DFT results

HSE06 on r²SCAN geometries predicts that an O atom (bonded to 3 Ga; 3.79 Å from the defect) (the highest in coupling of 3 such) at interstitial H (charge -1; as a hydroxyl; nearest metals Ga at 2.4 Å, In at 2.4 Å, Ga at 2.6 Å, Ga at 2.7 Å and Ga at 3.3 Å) in amorphous indium gallium zinc oxide with an atomic ratio of In:Ga:Zn = 1:4:1 (remark: such values missed their lab check; a learned potential made the glass; metals trap two of the electrons, and in HSE06 such forms are almost never as stable as charge +1; includes a lasting rearrangement of the glass) has an oxygen-17 quadrupolar coupling C_Q of 5.61 MHz.
r2SCAN predicts that an O atom (bonded to 1 In, 1 Ga and 2 Zn; 3.34 Å from the defect) at an O vacancy holding one H (charge -1; as H on metal; the missing O was bonded to 1 Ga and 2 Zn; nearest metals Ga at 1.8 Å, Zn at 2.3 Å, Zn at 2.7 Å, In at 3.1 Å and Ga at 3.8 Å) in low-density a-InGaZnO₄ model with ρ = 4.75 g·cm⁻³ (remark: such values missed their lab check; a learned potential made the glass; metals trap two of the electrons, and in HSE06 such forms are almost never as stable as charge +1) has an oxygen-17 quadrupolar coupling C_Q of 2.93 MHz and a η_Q of 0.18.
LAK on r²SCAN geometries predicts that an O atom (bonded to 3 Zn; 3.17 Å from the defect) at an O vacancy (charge +2; the missing O was bonded to 1 In and 3 Zn; nearest metals Zn at 1.9 Å, Zn at 2.1 Å, In at 2.2 Å, Zn at 2.5 Å and Zn at 3.6 Å) in amorphous indium gallium zinc oxide with an atomic ratio of In:Ga:Zn = 1:1:4 (remark: such values missed their lab check; a learned potential made the glass) has an oxygen-17 quadrupolar coupling C_Q of 4.75 MHz.
r2SCAN predicts that an O atom (bonded to 1 In and 2 Ga at 1.83 to 2.19 Å) in a-InGaO (In:Ga = 2:1) (defect-free, quenched sample 1) (remark: such values missed their lab check; a learned potential made the glass) has an oxygen-17 quadrupolar coupling C_Q of 6.67 MHz and a η_Q of 0.19.
LAK on r²SCAN geometries predicts that an O atom (bonded to 1 Ga and 3 Zn; 2.78 Å from the defect) at interstitial H (charge -1; as a hydroxyl; nearest metals Zn at 2.4 Å, Ga at 2.4 Å, Zn at 2.4 Å, Zn at 2.7 Å and Zn at 2.7 Å) in a-GaZnO (Ga:Zn = 1:2) (remark: such values missed their lab check; a learned potential made the glass; metals trap two of the electrons, and in HSE06 such forms are almost never as stable as charge +1) has an oxygen-17 quadrupolar coupling C_Q of 3.19 MHz.
r2SCAN gives an O atom (bonded to 2 In, 1 Ga and 1 Zn at 2.00 to 2.17 Å) in amorphous indium gallium zinc oxide with an atomic ratio of In:Ga:Zn = 2:2:1 (defect-free, quenched sample 5) (remark: such values missed their lab check; a learned potential made the glass) an oxygen-17 quadrupolar coupling C_Q of 1.54 MHz and a η_Q of 0.84.
LAK on r²SCAN geometries gives an O atom (bonded to 2 In and 1 Zn; to 2 In and 2 Zn without the defect; 3.44 Å from the defect) at interstitial H (charge -1; as a hydroxyl; nearest metals Zn at 2.2 Å, Zn at 2.4 Å, Zn at 2.4 Å, In at 2.6 Å and Zn at 2.7 Å) in a-InZnO (In:Zn = 1:3) (remark: such values missed their lab check; a learned potential made the glass; it may ionize in a larger cell; metals trap two of the electrons, and in HSE06 such forms are almost never as stable as charge +1; includes a lasting rearrangement of the glass; the sign means little, as η is near 1) an oxygen-17 quadrupolar coupling C_Q of 1.04 MHz.
HSE06 on r²SCAN geometries predicts that an O atom (bonded to 1 In and 2 Ga; 2.97 Å from the defect) at an O vacancy holding two H (charge +2; as one H on metal and a hydroxyl; the missing O was bonded to 2 In, 1 Ga and 1 Zn; nearest metals Ga at 1.7 Å, In at 2.2 Å, Zn at 2.6 Å, In at 2.7 Å and Ga at 3.7 Å) in amorphous indium gallium zinc oxide with an atomic ratio of In:Ga:Zn = 1:3:2 (remark: such values missed their lab check; a learned potential made the glass) has an oxygen-17 quadrupolar coupling C_Q of 4.30 MHz.